Computed values

Na₂MnZnSb₂ (space group No. 115), +2% (001) biaxial strain | SevenNet-0 (machine-learned potential) | atomic volume 25.5 Å³/atom
W₂MoO₉ (space group No. 65), -0.8% (001) biaxial strain | PBEsol (remark: doubtful: the gap is so narrow that the bands may be inverted) | m_h* (harmonic average over directions) 1.846 m₀
ZnScGaC₂ (space group No. 115) | PBEsol | min. optical phonon freq. at Γ (imag. as negative) -58.05 cm^-1
BN (space group Fmm2) | GW (G0W0 from PBE) | computed electronic band gap 4.92 eV; vs measured: BN (phase not stated): band gap 5.9 eV (298 K)
YGaN₂ (space group No. 166) | PBE (remark: doubtful: the cell is unstable against strain in DFT) | C11 295.0 GPa | C12 134.2 GPa | C13 85.80 GPa | C33 325.2 GPa | C44 53.17 GPa
Pb₃SnTi₂O₉ (space group No. 123) | PBE0 | computed lowest direct bandgap 3.698 eV
Nb4Zn3Al6Si3 (space group Pmm2), +1% biaxial strain in the (010) plane | PBEsol | atomic volume 15.2 Å³/atom
Ba₃Ti₂SnO₉ (space group No. 123), at 4 GPa | PBE | electron band mass 0.65 m₀